r²SCAN+rVV10 run on C8H22Al2F2N2O8P2 in P-1 finished: high-frequency edge of the phonon DOS = 3148 cm-1, centroid of the phonon DOS = 1135 cm-1, Debye temp. (from avg. phonon frequency) = 2177 K, width of the widest forbidden frequency range between phonon bands = 1355 cm-1, zero-point energy (ZPE) = 211.1 meV/atom, specific heat cv at 298 K = 1.05 J/(g K)
r2SCAN run on B1 Ga7 N8 in Cm finished: high-frequency edge of the phonon DOS = 835 cm-1, highest longitudinal-optic mode frequency at the Brillouin zone centre = 835 cm-1, centroid of the phonon DOS = 451 cm-1, Debye temp. (from avg. phonon frequency) = 865 K, width of the widest forbidden frequency range between phonon bands = 79 cm-1, zero-point energy (ZPE) = 83.8 meV/atom
r2SCAN run on Ag4 Au1 F5 in Immm (remark: has imaginary modes; may be too low, without LO-TO splitting) finished: high-frequency edge of the phonon DOS = 461 cm-1
r²SCAN+U run on O11 Sr4 Ti4 in Amm2 (remark: has imaginary modes; may be too low, without LO-TO splitting) finished: high-frequency edge of the phonon DOS = 736 cm-1
r²SCAN+rVV10 run on C5H5BF4KNO in Pbcm finished: high-frequency edge of the phonon DOS = 3541 cm-1, highest longitudinal-optic mode frequency at the Brillouin zone centre = 3541 cm-1, centroid of the phonon DOS = 891 cm-1, Debye temp. (from avg. phonon frequency) = 1708 K, width of the widest forbidden frequency range between phonon bands = 1492 cm-1, zero-point energy (ZPE) = 165.6 meV/atom
r2SCAN run on NaI3O8 in P-4 finished: high-frequency edge of the phonon DOS = 836 cm-1, highest longitudinal-optic mode frequency at the Brillouin zone centre = 833 cm-1, centroid of the phonon DOS = 328 cm-1, Debye temp. (from avg. phonon frequency) = 630 K, width of the widest forbidden frequency range between phonon bands = 76 cm-1, zero-point energy (ZPE) = 61.1 meV/atom
r²SCAN+U run on Ga2 In1 Mo1 O6 in C2/c finished: high-frequency edge of the phonon DOS = 753 cm-1, highest longitudinal-optic mode frequency at the Brillouin zone centre = 748 cm-1, centroid of the phonon DOS = 370 cm-1, Debye temp. (from avg. phonon frequency) = 711 K, width of the widest forbidden frequency range between phonon bands = 0 cm-1, zero-point energy (ZPE) = 68.9 meV/atom
r2SCAN run on Na1 P2 S6 Tb1 in P-1 finished: high-frequency edge of the phonon DOS = 640 cm-1, highest longitudinal-optic mode frequency at the Brillouin zone centre = 638 cm-1, centroid of the phonon DOS = 250 cm-1, Debye temp. (from avg. phonon frequency) = 480 K, width of the widest forbidden frequency range between phonon bands = 85 cm-1, zero-point energy (ZPE) = 46.5 meV/atom
r²SCAN+rVV10 run on Pt1 S2 in R-3m finished: high-frequency edge of the phonon DOS = 365 cm-1, centroid of the phonon DOS = 251 cm-1, Debye temp. (from avg. phonon frequency) = 482 K, width of the widest forbidden frequency range between phonon bands = 79 cm-1, zero-point energy (ZPE) = 46.7 meV/atom, specific heat cv at 298 K = 0.252 J/(g K)
r²SCAN+U run on Sr2FeF6 in P21/c finished: high-frequency edge of the phonon DOS = 501 cm-1, highest longitudinal-optic mode frequency at the Brillouin zone centre = 501 cm-1, centroid of the phonon DOS = 226 cm-1, Debye temp. (from avg. phonon frequency) = 433 K, width of the widest forbidden frequency range between phonon bands = 7 cm-1, zero-point energy (ZPE) = 41.9 meV/atom
r²SCAN+U run on NiGeF6 in R-3 finished: high-frequency edge of the phonon DOS = 697 cm-1, highest longitudinal-optic mode frequency at the Brillouin zone centre = 694 cm-1, centroid of the phonon DOS = 328 cm-1, Debye temp. (from avg. phonon frequency) = 630 K, width of the widest forbidden frequency range between phonon bands = 58 cm-1, zero-point energy (ZPE) = 61.1 meV/atom
r2SCAN run on As4 Mo5 in I4/m finished: high-frequency edge of the phonon DOS = 323 cm-1, centroid of the phonon DOS = 197 cm-1, Debye temp. (from avg. phonon frequency) = 378 K, width of the widest forbidden frequency range between phonon bands = 0 cm-1, zero-point energy (ZPE) = 36.7 meV/atom, specific heat cv at 298 K = 0.266 J/(g K)
r2SCAN run on Ba1 O8 P2 Pd1 in C2/m finished: high-frequency edge of the phonon DOS = 1188 cm-1, centroid of the phonon DOS = 472 cm-1, Debye temp. (from avg. phonon frequency) = 905 K, width of the widest forbidden frequency range between phonon bands = 177 cm-1, zero-point energy (ZPE) = 87.8 meV/atom, specific heat cv at 298 K = 0.458 J/(g K)
r2SCAN run on Ba2RhNbO6 in P63/mmc finished: high-frequency edge of the phonon DOS = 811 cm-1, centroid of the phonon DOS = 319 cm-1, Debye temp. (from avg. phonon frequency) = 612 K, width of the widest forbidden frequency range between phonon bands = 34 cm-1, zero-point energy (ZPE) = 59.3 meV/atom, specific heat cv at 298 K = 0.352 J/(g K)
r²SCAN+rVV10 run on In2 Sn2 Te5 in C2/m (remark: has imaginary modes; may be too low, without LO-TO splitting) finished: high-frequency edge of the phonon DOS = 196 cm-1
r2SCAN run on Al1 As1 O6 Zn2 in C2/c finished: high-frequency edge of the phonon DOS = 809 cm-1, highest longitudinal-optic mode frequency at the Brillouin zone centre = 809 cm-1, centroid of the phonon DOS = 415 cm-1, Debye temp. (from avg. phonon frequency) = 797 K, width of the widest forbidden frequency range between phonon bands = 0 cm-1, zero-point energy (ZPE) = 77.3 meV/atom